{"formula": "Sn3TeSe8", "sg": "R-3m", "case": "sheet, 1 monolayer", "xc": "rVV10", "formation energy [eV/atom]": -0.1}
{"formula": "RhBa2", "sg": "P-3m1", "xc": "DFT (r2SCAN)", "formation energy [eV/atom]": -0.2}
{"formula": "Sc2KRbAs2O", "sg": "I4mm", "xc": "SevenNet-l3i5 (machine-learned potential)", "formation energy [eV/atom]": -1.5}
{"formula": "Nb2PbBa2O8", "sg": "R-3m", "xc": "DFT (r2SCAN)", "formation energy [eV/atom]": -2.8}
{"formula": "Ge3N4", "sg": "P31c", "xc": "r²SCAN+D3(BJ)-ATM", "formation energy [eV/atom]": -0.2, "expt.": "Ge3N4 (phase not stated): formation enthalpy = -15.7 kcal/mol, or -0.0973 eV/atom (298 K)"}
{"formula": "Sn3RhLa", "sg": "I4mm", "xc": "hybrid DFT (HSE06)", "remark": "doubtful: it includes the strain energy of another functional's geometry", "formation energy [eV/atom]": -0.8}
{"formula": "Ca4Pd4As3P", "sg": "Fmm2", "xc": "SOGGA", "remark": "doubtful: it includes the strain energy of another functional's geometry", "formation energy [eV/atom]": -0.9}
{"formula": "GaAl3AsP2Bi", "sg": "Cm", "xc": "DFT (r2SCAN)", "formation energy [eV/atom]": -0.4}
{"formula": "Cs3NaLa2Ru2O12", "sg": "P-4m2", "xc": "DFT (r2SCAN)", "formation energy [eV/atom]": -1.9}
{"formula": "PbAg2Br4", "sg": "C2/m", "xc": "DFT (LDA)", "remark": "doubtful: it includes the strain energy of another functional's geometry", "formation energy [eV/atom]": -0.8}
{"formula": "AlGaSc2N4", "sg": "C2/m", "xc": "MACE-MPA-0 (machine-learned potential)", "formation energy [eV/atom]": -1.3}
{"formula": "Pt3S2TeSe3", "case": "sheet", "xc": "DFT (PBEsol)", "formation energy [eV/atom]": -0.4}
{"formula": "ScYLa2O6", "sg": "R3", "xc": "DFT (r2SCAN)", "formation energy [eV/atom]": -3.7}
{"formula": "OsNaOCl4", "sg": "C2/m", "case": "sheet, 1 monolayer", "xc": "r²SCAN+D3(BJ)", "formation energy [eV/atom]": -1.1}
{"formula": "NbTa2C3", "sg": "P-3m1", "xc": "MS1", "remark": "doubtful: it includes the strain energy of another functional's geometry", "formation energy [eV/atom]": -0.5}
{"formula": "GaSb", "sg": "I-4m2", "xc": "DFT (PBEsol)", "formation energy [eV/atom]": 0.0, "expt.": "GaSb (zincblende, F-43m): formation enthalpy = -44 kJ/mol (298 K)"}